Simulation summary

formula & symmetry & system & theory & result & experiment \\
\hline
RhCu7 & #187 & - & GGA-PBEsol & density of states within about 0.2 eV of the Fermi level 0.407 states/eV per atom & - \\
CoNi & Pmma & at 10 GPa & DFT-LDA & density of states within about 0.2 eV of the Fermi level 1.029 states/eV per atom; mean Fermi velocity 2.630 10⁵ m/s; spin polarisation near the Fermi level -70.93 %; largest spin moment on one atom 1.617 μB; magnetocrystalline anisotropy (positive for an easy axis) -0.008 meV/atom; magnetocrystalline anisotropy per volume (positive for an easy axis) -0.126 MJ/m³ & Co0.5Ni0.5 (alloy, Fm-3m) at ambient pressure: magnetic anisotropy constant = -0.0108 MJ/m³ (293 K, K1; composition in %); CoNi (Fm-3m) at ambient pressure: ordered moment = 1.8 μB (for Co, neutron diffraction) \\
Sc5In4Ge & #123 & +1.5% biaxial strain in the (110) plane & GGA-PBEsol & density of states within about 0.2 eV of the Fermi level 1.090 states/eV per atom; energy relative to the unstrained cell 3.422 meV/atom; mean in-plane stress, positive in tension 1.865 GPa & - \\
Sr2RuPt3Si4 & P-4m2 & - & WC & density of states within about 0.2 eV of the Fermi level 0.394 states/eV per atom & - \\